compound	case	functional	remark	IR intensity per cell with the field normal to the surface [km/mol]
β-Si3N4(0001) with 6.0 NH2 and 6.0 NH per nm²	band of the rock of CH3 bonded to C (mixed with the C-C stretch of CH2 bonded to C and Si; skeletal bend at Si bonded to C, two Cl and N; the higher in wavenumber of 2 such; one mode per cell) at the reacting site after the step N-H* + Si(nPr)Cl3 → N-Si(nPr)Cl2* + HCl, 1.5 nm² cell	r2SCAN+rVV10	not checked against measurements; the product may have lower forms	0.0
otherwise H-terminated Si(110)	band of the Si-H stretch of SiH bonded to three Si (3 modes per cell) at the reacting site before the step Cl* + H* → HCl(g) (at two bonded surface atoms (Si-Cl and Si-H)), 1.3 nm² cell	rev-vdW-DF2	not checked against measurements	19
amorphous SiO<sub>2</sub> with a surface OH density of 4.1 nm⁻²	band of the Si-O stretch of OH bonded to Si (mixed with the motion of the slab's own bonds; 3 modes per cell), 1.5 nm² cell	rev-vdW-DF2	not checked against measurements; one small patch, and a learned potential made the glass	50